Calculated properties

compound & space group & system & functional & result \\
\hline
Pd5Au2Cu & Pbam & neutral Pd vacancy (site 3 of 3), 32-atom cell & DFT (r2SCAN) & average DOS within approximately ±0.4 eV of the Fermi level 0.991 states/eV per atom \\
monoclinic ordered Sn$_{0.25}$Ge$_{0.75}$Se$_{2}$ & C2 & Si on the Ge site (Si$_{Ge}$) (site 2 of 2), 16.7% Si-doped & rVV10 & calculated largest eigenvalue gap in the neighborhood of the Fermi level 1.533 eV; calculated electronic gap between occupied and empty levels 1.533 eV \\
cubic MoCr$_{4}$Pt & F$\bar{4}$3m & neutral H interstitial defect (H$_{i}$), vs. pure elements, 24 atoms/cell & DFT (r2SCAN) & defect formation enthalpy ΔH$_{f}$ 0.40 eV \\
C11b Cr$_{2}$Al & I4/mmm & Nb on the Al site (Nb$_{Al}$), 1 out of 9 & optB88-vdW & substitution energy E$_{sub}$ 0.52 eV \\